Calculated properties

* polar orthorhombic (Pca21) ZrO2 with La on 6.25% of the cation sites and Ta on 6.25% of the cation sites, (001) thin film, in-plane biaxial strain 0%, one Zr28La2Ta2O64 quasirandom supercell, homogeneous ferroelectric switching with the path passing through the tetragonal polymorph: LDA (remark: the same calculation in r2SCAN+rVV10 missed its lab check; real films switch at far lower fields) theoretical intrinsic coercivity from the steepest slope of the polarization-reversal path, forward 8.2 MV/cm, ideal coercive field from the steepest point of the switching energy profile, backward 7.3 MV/cm
* aluminum nitride (AlN), (Sc(Al)–N(i)) defect complex, charge -3, Cs symmetry, local vibrational mode: the highest of 3, mostly of atoms other than the defect's N: r2SCAN ν_harm(¹⁵N) − ν_harm(¹⁴N) for isotopic substitution of the defect N -3.4 cm-1, harmonic isotopic shift on substituting ¹⁵N for ¹⁴N at a site 2.28 Å from the defect's N -27.4 cm-1
* TS3 of the acid hydrolysis of the Si-N bond in Si(NH2)3-NH2 (a silicon nitride cluster model) with H3O⁺ in water, 6 further explicit waters, etchant at 1 mol/L, associative path; at this point: 2 H transfers: B3LYP-D4/C-PCM Si–N distance to the leaving group 2.073 angstrom, imaginary frequency magnitude 594 cm-1
* gallium phosphide (GaP), point defect Li(Ga), charge -1, spin 1/2, about C3v symmetry, nucleus: P with 3 Ga at 2.31 to 2.33 Å and 1 Li at 2.33 Å, 3.94 Å from the atom with the most spin, mean of 3 alike: r2SCAN on HSE06 geometries (remark: the isotropic part lacks core polarization) ³¹P Fermi contact hyperfine constant 27.3 MHz, ³¹P anisotropic hyperfine coupling constant b (A∥ = a + 2b) 13.4 MHz
* SiMe3Cl adsorbed on α-cristobalite SiO2(101) with 4.9 Si-H per nm², undissociated, 0.61 molecules/nm²: r2SCAN+rVV10 (remark: not checked against measurements) ΔE_ads (negative means binding) -0.34 eV
* zinc-blende GaAs (F-43m), Ga on As's site, in its lowest form at each charge: r2SCAN (remark: the spin is unsure) relaxation volume in charge state 0 5.5 Å³, strain derivative of the formation energy in charge state 0 under tensile biaxial strain in the (001) plane -28 meV/%, rate of change of the formation energy with uniaxial-stress tensile strain along [110], q = 0, lowest value over orientations -50 meV/%, strain sensitivity of the defect formation energy under [110] uniaxial tensile stress, signed maximum over orientations (q = 0) 22 meV/%
* zircon-type hafnium silicate, point defect Cu(Hf), charge -1, spin 1, about C2v symmetry, nucleus: Si with 4 O at 1.61 to 1.63 Å, 2.67 Å from the atom with the most spin: DD-PBE0 on HSE06 geometries Voronoi spin population of the atom -0.003 electrons
* amorphous In-Ga-Zn oxide (In:Ga:Zn = 10:1:1), In atom (bonded to 5 O at 1.97 to 2.37 Å), defect-free, quenched sample 5: HSE06 on r2SCAN geometries (remark: such values missed their lab check, which had only other elements; a learned potential made the glass) ¹¹⁵In C_Q -398 MHz
* RuSi (Pm-3m), free-standing 0.87 nm diameter [111] nanowire, 24 atoms per repeat, as Ru12Si12: PBEsol + non-self-consistent spin-orbit coupling on rescaled r2SCAN geometries Fermi-level DOS per atom 0.743 states/(eV atom)
* amorphous oxide with a metal composition of In:Ga:Zn = 2:3:1, O atom (neighbours Ga at 1.80 Å (which has 3 O), Ga at 1.81 Å (4 O); 3.23 Å from the defect) at an O vacancy holding one H (charge 0; as H on metal; the missing O was bonded to 2 In, 1 Ga and 1 Zn; nearest metals In at 2.0 Å, Zn at 2.2 Å, Ga at 2.4 Å, In at 2.9 Å and Ga at 3.5 Å): LAK on r2SCAN geometries (remark: a learned potential made the glass; it may ionize in a larger cell; this form is never the stable one in HSE06) site-projected s spin magnetisation (PAW sphere) 0.004 electrons, on-site p spin magnetisation within the PAW radius 0.055 electrons
* amorphous oxide with a metal composition of In:Ga:Zn = 3:2:1, Zn atom (bonded to 5 O at 1.92 to 2.46 Å), undefected host, quenched structure no. 4: HSE06 on r2SCAN geometries (remark: such values missed their lab check; a learned potential made the glass) nuclear quadrupole coupling constant C_Q of ⁶⁷Zn -28.4 MHz
* tantalum nitride (TaN) (P-62m), vacancy-mediated migration of vanadium, replacing tantalum, with a tantalum-site vacancy as its partner: optB86b-vdW on r2SCAN geometries (remark: the same calculation in r2SCAN missed its lab check; may not be converged with the cell's size) Q at fixed vacancy concentration 3.89 eV
* substitutional niobium impurity on a host site 0.7 Å below the stepped (321) face of molybdenum: rev-vdW-DF2 z(Nb) − z(top atoms of clean surface) -0.61 angstrom, displacement Δr of Nb from its nominal lattice site 0.13 angstrom, closest niobium–molybdenum contact distance 2.70 angstrom, Nb Bader charge 0.47 e, maximal displacement magnitude among host atoms 0.05 angstrom
* unpassivated surface of amorphous Al2O3, etch step *AlCl2 + HCl(g) → *AlCl2-Cl + H (on 1 O) (HCl splitting its H-Cl bond; once the site has reacted with 2 HCl), at a site with one Al that starts bonded to O at 1.84, O at 1.87, O at 1.90, Cl at 2.12 and Cl at 2.39 Å, 1.11 nm² cell: rev-vdW-DF2//r2SCAN+rVV10 (remark: not checked against measurements; one patch of a glass that a learned potential made) adsorption energy ΔE_ads of the unreacted species (more negative = more strongly bound) -0.77 eV, energy change on forming the product from the separated reactants -0.95 eV
* reaction SiH3N(CH3)2* → SiH2N(CH3)2* + H* on Si-terminated MnP-type RhSi(011) (axes b < a < c) precovered with 3.8 PF3 per nm², surface cell area 1.58 nm²: r2SCAN+rVV10//rev-vdW-DF2 (remark: the same calculation in rev-vdW-DF2 missed its lab check on clean surfaces' barriers; the layer rearranges into a higher form than its reference, and a lower one may exist; an adsorbed state may be short-lived; it may split as it lands) barrier height from the adsorbed reactant to the transition state 0.04 eV
* niobium disilicide (NbSi2) (P6_222), substrate-free layer, 1.2 nm thick, parallel to the (10-10) plane, 17 atomic planes thick, silicon outermost on each side, initially 0.66 Å from the silicon plane beneath, conduction along [1-210] at 300 K, decomposed by atomic-sphere weights: r2SCAN G_layer/G_total (ballistic, layer 1 from the top, Si) 7.5 %, G_layer/G_total (ballistic, layer 2 from the top, Si) 1.1 %, G_layer/G_total (ballistic, layer 3 from the top, Nb) 22.4 %, G_layer/G_total (ballistic, layer 4 from the top, Si) 1.6 %, G_layer/G_total (ballistic, layer 5 from the top, Si) 1.1 %, G_layer/G_total (ballistic, layer 6 from the top, Nb) 8.4 %
* diamond (carbon), point defect Na(C), charge -2, spin 1/2, about C3v symmetry, nucleus: C with 4 C at 1.52 to 1.54 Å, 3.63 Å from the atom with the most spin, mean of 3 alike: DD-PBE0 on HSE06 geometries carbon-13 contact hyperfine coupling 10.8 MHz, anisotropic ¹³C HFC A_aniso (A∥ = A_iso + 2A_aniso) 1.71 MHz, Voronoi spin population of the atom 0.012 electrons
* SiO2 on (001)-oriented Si with 1.5% compressive biaxial strain applied, Si atom (bonded to 4 Si at 2.34 to 2.58 Å; 2.1 Å from the defect's centre; 6.3 Å into the Si from the interface) at a Si vacancy (charge -1; spin moment 1 μB; 7.7 Å into the Si from the interface) in a stack: PBEsol ΔSCF on HSE06 geometries (remark: atoms' shifts narrowly missed their lab check; one small model of the interface; the mean of any spin-split line; the frozen core made Si's shifts 12% too large in test molecules; not converged with the cell's size) silicon 2p core-electron binding energy relative to its average inside the Si with the defect absent -0.59 eV
* rhodium (Rh) (Fm-3m), silicon as a solute on the (111) face, unreconstructed vicinal (332) surface, close-packed B-type steps (triangular microfacet), terrace width 12.3 Å, Si adatom in an fcc hollow site on the terrace, one per 8.0 Å of step length: PBEsol (remark: not checked against measurements; on a coarse k-mesh) energy above the most favorable adatom position on the terrace 0.11 eV
* Ru(0001) (clean), band of the C-O stretch of O bonded to C and Ru (the higher in wavenumber of 2 such; one mode per cell) at the reacting site before the step W(CO)5* → W(CO)4* + CO* (earlier: W(CO)6 dissociates at its bond to CO), cell area 1.0 nm²: rev-vdW-DF2 (remark: not checked against measurements) IR intensity per cell with the field normal to the surface 1.3 km/mol
* Si2N2O (Cmc21), Pt migration by the interstitial mechanism, path: the lowest for long-range travel along one line, charge 0: HSE06 (remark: not checked against measurements) migration energy 0.70 eV
* (11-21)[1-100] symmetric tilt grain boundary in hcp Ti, elongated normal to the grain boundary at 0 K with transverse dimensions constrained, 36-site bicrystal of least width 5.1 Å, boundaries separated by 13 Å, 520 eV plane-wave cutoff, strain based on the clean bicrystal's length, positive values tensile: r2SCAN (remark: a lower structure of the boundary may exist; the cell's two boundaries interact; not fully relaxed) stress along the loading direction at 36% strain 12.3 GPa
* silicon (Si) (Fd-3m), O dopant on the Si lattice site at the Shockley partial with 90° between its line and Burgers vector, Burgers vector 1/6⟨112⟩, line along ⟨110⟩, glide plane (111), core structure: glide set, with the double-period reconstruction, one defect per 15.4 Å of line: HSE06 on r2SCAN geometries (remark: not checked against measurements) ground-state charge of the core-segregated defect with EF at the middle of the band gap 0.00 e, ground-state charge of the defect in bulk material away from the dislocation, EF at the middle of the band gap 0.00 e, ε(0/-1) − E_VBM in the bulk 0.81 eV
* amorphous InGaZnO4 with a surface OH density of 6.9 nm⁻², band of the O-H stretch of OH bonded to Ga (one mode per cell) at the reacting site before the step O-H* + O-AlMe2* → (O)2AlMe* + CH4 (earlier: AlMe3 monomer binds at O-H and loses Me as CH4), cell area 1.2 nm²: rev-vdW-DF2 (remark: not checked against measurements; one small patch, and a learned potential made the glass) IR intensity per cell with the field normal to the surface 6.1 km/mol